First-principles data

We ran DFT-HSE06 on a neutral Al interstitial in Sr2Pt2GaAl (C2/c) (24-atom cell, from the pure elements) (remark: doubtful: it includes the strain energy of another functional's geometry) and found that its formation energy is 1.8 eV.
When Ga4AlBN4Sb2 (Cm) is calculated with r²SCAN+SOC, the volume is 15 Å³ per atom.
We ran r²SCAN+D3(BJ) on a Se-for-S substitution (site 3 of 4) in tantalum niobium rhenium sulfide (TaNb2ReS8) (Imm2) (1 out of 16) and found that its lattice constant a is 3.278 Å, its lattice constant b is 24.26 Å, its lattice constant c is 5.678 Å, its mean distance from the doped site to its 3 nearest neighbours is 2.599 Å and its change in volume per atom is 0.971 %.
We ran DFT-HSE06 on the neutral As vacancy in Al5PAsSb3 (R3m) (40-atom cell, chemical potentials of the pure elements) (remark: doubtful: it includes the strain energy of another functional's geometry) and found that its formation energy is 4.4 eV.